Calculated properties

With RPBE//r2SCAN+rVV10, we obtain for the reaction CHO2* → H* + CO2 at a full inhibitor layer of HCOOH (bound by HCOOH → CHO2* + ½ H2; 7.4 per nm²) on clean W(110) surface (1.48 nm² supercell) (remark: r2SCAN+rVV10 missed its lab check on layers' densities and losses; a higher saddle may lie on the way) a ΔE‡ of 1.48 eV.
Calculations on the ligand transfer F* + TiCl4 → Cl* + TiFCl3, which hands Cl to a top Zr atom (originally bonded to 5 F and 3 O) on fluorinated monoclinic ZrO2(-111), with 18.0 F per nm² (1.33 nm² cell) with r2SCAN+rVV10 (remark: this method missed its lab check on barriers; a higher saddle may lie on the way; a lower path may exist; the starting site has a lower form; the surface is metastable, as it has a lower form) yield an E_a from the adsorbed state of 0.83 eV, a relative energy of the transition state, with the separated reactants as zero of -0.16 eV and a reverse activation energy from the adsorbed products of 0.32 eV.
With rev-vdW-DF2//r2SCAN+rVV10, we obtain for the reaction O-H* + AsH3 → O-AsH2* + H2 on amorphous SiO₂ with 4.1 OH/nm² (1.45 nm² supercell) (remark: r2SCAN+rVV10 missed its lab check on barriers; one patch of a glass that a learned potential made; the slab has a lower form) an activation barrier relative to the adsorbed state of 2.47 eV and a transition-state level, with the zero of energy at the separated reactants of 2.07 eV.
With optB88-vdW//r2SCAN+rVV10, we obtain for the reaction HfCp(OMe)3 → Hf(C5H5)(OMe)2* + OMe* (HfCp(OMe)3 = (cyclopentadienyl)trimethoxohafnium) on clean Co(0001) surface (0.84 nm² supercell) (remark: r2SCAN+rVV10 missed its lab check on barriers; crowded by its periodic images) an activation barrier relative to the adsorbed state of 0.41 eV and a transition-state level, with the zero of energy at the separated reactants of -1.33 eV.
With ωB97M-V//r2SCAN+rVV10, we obtain for the reaction SiHCl(g) + H* → SiH2Cl* (insertion in a surface bond) at a surface Si atom on H-covered (11-20) surface of 4H-SiC (1.07 nm² surface cell) (remark: not checked against measurements) an E_a from the adsorbed state of 0.46 eV, a ΔE‡ measured from the infinitely separated reactants of -0.22 eV and a ΔE‡_rev of 1.69 eV.
With RPBE//r2SCAN+rVV10, we obtain for the etch step (*Ge)2GeCl2 + Cl2(g) → (*Ge)GeCl3 + *GeCl (Cl2 breaking the Ge-Ge back bond; once the site has reacted with 1 Cl2) on Ge(100)-(2×1):Cl with one Cl on each dimer atom (1.28 nm² surface cell) (remark: r2SCAN+rVV10 missed its lab check on barriers; a lower path may exist; includes the strain of a crowded layer) an E_a from the adsorbed state of 0.83 eV, a relative energy of the transition state, with the separated reactants as zero of 0.99 eV, an activation barrier in the reverse direction of 2.12 eV and an overall activation barrier (maximum energy increase from any state to a subsequent one) of 0.99 eV.
Calculations on the etch step (*Si)3Si• + CH2F2(g) → (*Si)3SiF + CH2F(g) (the dangling bond taking F from CH2F2) on H-covered Si(111) with one adatom bound to each topmost Si (1.15 nm² surface cell) with rev-vdW-DF2//r2SCAN+rVV10 (remark: r2SCAN+rVV10 missed its lab check on barriers; semilocal DFT tends to lower or remove radicals' barriers) yield an E_a (from the adsorbed state) of 0.80 eV, a transition-state energy minus the sum of the isolated reactant energies of 0.63 eV, a reverse activation energy relative to the adsorbed products of 1.27 eV and a maximum energy increase from any state to any later state along the reaction path, counting desorption of 0.80 eV.
With ωB97M-V//r2SCAN+rVV10 with a CCSD(T) cluster correction, we obtain for the reaction SiH2* → Si* + H2(g) (elimination from an adsorbed fragment; the group's H leaves with one of its own H atoms) bridging neighbouring atoms of two dimers in one row (Ge and Ge) on otherwise hydrogen-covered silicon (001)-(2×1) surface with a germanium top layer (2.36 nm² surface cell) (remark: not checked against measurements) an E_act of 2.17 eV and a reverse activation energy from the adsorbed products of 0.88 eV.